Calculated properties

Formula & Symmetry & System & Theory & Result \\
\hline
YSc5InN7 & R3m & neutral Sc vacancy (site 4 of 5), 42-atom cell & r2SCANh & calculated electronic gap between occupied and empty levels 0.000 eV \\
CoSTe & - & sheet & r2SCAN+SOC & calculated electronic gap between occupied and empty levels 0.000 eV \\
monoclinic Cu2SiS3 & Cc & V substituting for Si, 1 in 6 & revPBE0 & calculated electronic gap between occupied and empty levels 1.391 eV; net spin magnetization integrated over the cell 1 μ_B; maximum site-projected spin moment 1.395 μ_B \\
LaNiS$_3$Sc & P2$_1$/m, monoclinic & neutral native S interstitial, periodic cell with 24 atoms & HSE06 & calculated electronic gap between occupied and empty levels 0.106 eV \\